compound	space group	system	theory	remark	result
Si0.5Ge0.5(100)-(2×1), with one H on each dimer atom	-	etch step (*Ge)2(*SiH)Ge(OH) + H2O(g) → (*Ge)2Ge(OH)2 + *SiH2 (H2O breaking the Ge-Si dimer bond), 1.22 nm² cell	ωB97M-V//r²SCAN+rVV10	not checked against measurements; one random arrangement of the alloy	reactant adsorption energy before reaction (negative means binding) -0.53 eV; product energy with respect to the separated reactants -0.50 eV
near-interface Si dangling bond backed by three C, Al2O3 on 4H-SiC(0001)	-	0.9 Å into the 4H-SiC from interface 1, the Si face, (0001), of 4H-SiC against Al2O3, total charge 0, reaction: Si• + H2 → Si-H + H	RPBE	one path at one site in one model; a doubtful saddle; no saddle lies above both ends; the H2 is bound to the site; the same calculation in HSE06 missed its lab check	apparent reaction barrier measured from the isolated neutral dangling bond and gaseous H2 1.56 eV
initial complex of PtCl2(CO)2 with BH3 on the gas-phase ligand-exchange pathway to PtHCl(CO)2 + BH2Cl	-	2S+1 = 1	ωB97X-D3(BJ)	-	Pt–Cl distance (bond broken in the reaction) 2.30 Å; Mayer bond order of the Pt–Cl bond broken in the reaction 0.69; B–H distance (bond broken in the reaction) 1.21 Å; Mayer bond order of the B–H bond broken in the reaction 0.97; d(Pt–H) for the bond formed by the reaction 3.57 Å; bond order (Mayer) of the Pt–H bond formed on going from reactants to products 0.00
cubic scandium oxide	Ia-3	H(i)–V(Sc) complex, ground-state structure at each charge state q	hybrid DFT (HSE06)	the pair may not be bound; not checked against measurements	ΔE_form at ε_vol = -1.5% (hydrostatic), q = -4, EF at VBM 278 meV; ΔE_form at ε_vol = +1.5% (hydrostatic), q = -4, EF at VBM -288 meV; change in defect formation energy at -2% biaxial strain in the (001) plane, most favorable orientation, charge state -4, Fermi level at the VBM 107 meV; change in defect formation energy at +2% biaxial strain in the (001) plane, most favorable orientation, charge state -4, Fermi level at the VBM -833 meV; E_form(ε = -1%) − E_form(ε = 0), uniaxial σ ∥ [110], q = -4, EF = EV, lowest-energy orientation -12 meV; E_form(ε = +1%) − E_form(ε = 0), uniaxial σ ∥ [110], q = -4, EF = EV, lowest-energy orientation -184 meV
low-density a-InGaZnO4 (ρ = 4.75 g/cm³)	-	O atom (neighbours Ga at 1.84 Å (which has 4 O), In at 2.10 Å (4 O), In at 2.15 Å (6 O); 2.65 Å from the defect) at an O vacancy (charge 0; the missing O was bonded to 1 In, 1 Ga and 2 Zn; nearest metals Zn at 2.1 Å, Ga at 2.2 Å, In at 2.3 Å, Zn at 2.4 Å and Zn at 3.0 Å)	HSE06 ΔSCF on r²SCAN geometries	not checked against measurements; a learned potential made the glass	EB(O 1s) − ⟨EB(O 1s, defect-free film)⟩ 0.10 eV
AlCl2F on Al-terminated γ-TiAl(110)	-	-	r²SCAN+rVV10//rev-vdW-DF2	the same calculation in rev-vdW-DF2 missed its lab check on binding energies; the slab's lower magnetic state isn't used	harmonic free energy of adsorption at 10 Pa and 200 °C -1.00 eV; harmonic free energy of adsorption at 10 Pa and 300 °C -0.74 eV; harmonic free energy of adsorption at 10 Pa and 400 °C -0.48 eV
hydroxylated monoclinic HfO2(-111), with 2.3 terminal OH and 2.3 bridging OH per nm²	-	Ru atom (in C7H9Ru; bonded to 5 C, and to 3 O and Hf of the surface) of the adsorbed product of the step O-H* + Ru(EtCp)(dmpd) → O-Ru(EtCp)* + Hdmpd (dmpd = 2,4-dimethylpentadienyl), coverage 0.76 per nm²	HSE06 ΔSCF on r²SCAN+rVV10 geometries	its lab check passed, but had no case like this; its calibration, in a metal, may not carry over; the product may have lower forms; less sure for a transition metal in a compound	binding energy Eb of the ruthenium 3d5/2 level with respect to the vacuum level of the surface without adsorbates (calibrated to one measured line) 285.92 eV
the reaction Ni(dmap)2(g) + 2 SiH3Cl(g) → NiSi2(s) + CH3N(CH3)CH2C(CH3)O(g) + CH3CHCH2(g) + CH3NCH2(g) + 2 H2(g) + 2 HCl(g) + H2O(g)	-	dmap: 1-dimethylamino-2-propoxide	ωB97M-V with measured sublimation enthalpies and rev-vdW-DF2's formation energy of the solid	this method missed its lab check	reaction enthalpy ΔH at T = 298 K 1.29 eV
Ce-doped t-ZrO2 (P42/nmc, 18.8% Ce on cation sites)	-	fully relaxed Zr26Ce6O64 supercell, one special quasi-random structure	HSE06 on r²SCAN+rVV10 geometries	not checked against measurements	HOMO energy relative to the polar Pca2_1 phase, anion-aligned -0.15 eV; conduction band edge relative to that of the polar Pca21 phase, with levels aligned at the anions 0.09 eV
NO on non-crystalline Si3N4 with surface densities of 4.3 NH2 and 4.3 NH per nm²	-	molecular adsorption, coverage 0.86 nm⁻²	ωB97M-V//r²SCAN+rVV10	not checked against measurements; one small patch, and a learned potential made the glass; the surface is metastable, as it has a lower form	binding energy to the surface (negative if bound) -0.18 eV
gas-phase dissociative ionization e⁻ + SiF(NHMe) → Si(NHMe)⁺ + F + 2 e⁻	-	-	ωB97M-V//ωB97X-D3(BJ)	not checked against measurements	thermochemical threshold at 0 K 12.83 eV
OH⁻ attack on a Hf(OH)3-OHf(OH)3 cluster representing HfO2 with Hf–O bond rupture in aqueous medium	-	reactants plus 3 explicit H2O, etchant conc. 1 M, hydrolysis route	PBE0-D3(BJ)/SMD//B3LYP-D4	this method missed its lab check; the metal has fewer neighbors than in many solids, so may react far more easily than its film; the metal may hold too few waters; ωB97M-V's barriers on metals are below measured ones; forms with a further bridge, which can be much lower, were left out	Gibbs energy of activation at 25 °C taken as the largest increase from the reactants or any preceding minimum 48.6 kJ/mol; log10 k (Eyring, per bond, k in s⁻¹, 25 °C, 1 M etchant) 4.3